| Compound | Space group | System | Theory | Remark | Result |
|---|---|---|---|---|---|
| Sc2HfN3 (scandium hafnium nitride) | Immm | - | HSE06 | - | lowest q = 0 optical phonon frequency ν_opt (minus sign if imaginary) 187.8 cm^-1 |
| intermetallic AgCu2Sn | I-4m2 | - | OFR2 | doubtful: it includes the strain energy of another functional's geometry | E_f 0.11 eV atom⁻¹ |
| intermetallic TiNbZn6 | P4/mmm | - | r2SCAN | - | electron-phonon resistivity at 300 K 24.0 micro-ohm cm |
| Al2PAs | P21/m | - | LDA | - | lowest q = 0 optical phonon frequency ν_opt (minus sign if imaginary) 59.66 cm^-1 |
| ordered Sn0.5Ge0.25Si0.25 | C2 | +2.4% strain along the [100] axis, no transverse cell relaxation | GFN1-xTB (tight binding) | - | lowest q = 0 optical phonon frequency ν_opt (minus sign if imaginary) 33.21 cm^-1 |
| ordered Mg0.75Cd0.25O | P3m1 | - | WC | - | theoretical direct gap E_g,dir 1.128 eV |
| ordered Al0.75Ga0.25O | P1 | -1.2% uniaxial strain parallel to [001] | r2SCAN | - | distance from gallium to the furthest atom in its first coordination sphere 1.943 Å; mean transverse strain ε_trans 0.393 % |
| AgBTeSe | I212121 | - | DD-r2SCANH | - | theoretical E_gap 2.02 eV |